First-principles data

Formula	Symmetry	Functional	Remark	Result
Rh6PtZn	C2/m, monoclinic	DFT-r2SCAN	-	V/N 13.9 Å³/atom
Sr4AlTaO8	Cmmm	DFT-r2SCAN	-	theoretical E_g 3.93 eV
LaPt2AlSi	P4/nmm, tetragonal	DFT-r2SCAN	-	11 component of the elastic stiffness tensor in Voigt notation 198 GPa; 12 component of the elastic stiffness tensor in Voigt notation 97.3 GPa; 13 component of the elastic stiffness tensor in Voigt notation 119 GPa; 33 component of the elastic stiffness tensor in Voigt notation 200 GPa; 44 component of the elastic stiffness tensor in Voigt notation 64.9 GPa; 66 component of the elastic stiffness tensor in Voigt notation 12.6 GPa
La2PSe	R-3m, rhombohedral	r2SCAN+rVV10	-	CIE L* 53; CIELAB a* -10; b* coordinate in CIELAB colour space -11; CIELAB chroma C* 14
SrLaRh2In4	Amm2, orthorhombic	DFT-r2SCAN	-	wavelength of the reflectance dip 540 nm; dip reflectance 47 %
K2NaAlP2	Ibam	r2SCAN+rVV10	-	bulk modulus 29.6 GPa
NaLa2WO6	P2_1/c, monoclinic	r2SCAN+U	-	highest spin moment in any atom-centred sphere 0.42 μB; mean spin-splitting energy over the uppermost 1 eV of the occupied bands 0.007 eV; splitting between spin-up and spin-down bands averaged over the bottom 1 eV of empty states 0.012 eV; ΔE (lowest non-altermagnetic order minus lowest altermagnetic order) 0.2 meV per magnetic atom
NaRh6Si4	P-6m2, hexagonal	DFT-r2SCAN	-	formation energy from the elements -0.79 eV/atom
Ba3PdBi2	Pnma, orthorhombic	r2SCAN+rVV10	-	conduction-band effective mass 0.52 m_e
Pb3MgBr8	R-3m, rhombohedral	r2SCAN+rVV10	-	energy above the hull (EAH) 48 meV/atom; atomization energy per atom 3.09 eV/atom; mass density 5.31 g/cm³; heat of formation with spin-orbit effects included -1.100 eV/atom
Ta5Ga2Ge	I4/mcm, tetragonal	DFT-r2SCAN	-	theoretical band gap with SOC 0.00 eV
(C2H10N2)(C4H2O4)	P-1, triclinic	DFT-HSE06	-	theoretical E_g 4.68 eV
TmRh2Ge2	I4/mmm	DFT-r2SCAN	-	germanium 4p occupation number per atom 2.8; E_F-referenced center of mass of the occupied Ge 4p partial DOS -4.14 eV
Y3Rh4In	R-3m	DFT-r2SCAN	metallic, and in good metals electrons carry most of the heat	K/μ 3.09; speed of longitudinal sound waves 4.56 km s⁻¹; transverse speed of sound 2.17 km s⁻¹; average sound velocity 2.44 km s⁻¹; T_Debye 272 K; minimum lattice thermal conductivity κ_min 0.70 W/(m·K)
Sr2Cu2Sn	Immm	DFT-r2SCAN	-	ρ × λ (worst axis) 41.5 ×10⁻¹⁶ Ω m²
ZrCoZnIn	F-43m, cubic	DFT-r2SCAN	-	partial DOS of Zr 4d states at E_F per eV and Zr atom 0.24; partial DOS of Co 3d states at E_F per eV and Co atom 0.55; partial DOS of Zn 3d states at E_F per eV and Zn atom 0.007; partial DOS of In 5s states at E_F per eV and In atom 0.005; partial DOS of In 5p states at E_F per eV and In atom 0.087